{"formula": "monoclinic HfO2", "sg": "P21/c", "case": "F on O's site next to F on O's site, charge -1, spin 1/2, on the O site with 3 Hf at a mean 2.08 Å and the O site with 3 Hf at a mean 2.08 Å, about C1 symmetry, nucleus: Hf with 6 O at 2.03 to 2.34 Å, 3.08 Å from the atom with the most spin", "xc": "r2SCAN on HSE06 geometries", "remark": "hardly checked against measurements for such a metal; the orbital term is left out, and may be large; the isotropic part lacks core polarization", "isotropic hyperfine coupling constant of ¹⁷⁷Hf [MHz]": 7.96, "axial part (A∥ − A_iso)/2 of the ¹⁷⁷Hf hyperfine tensor [MHz]": 3.95}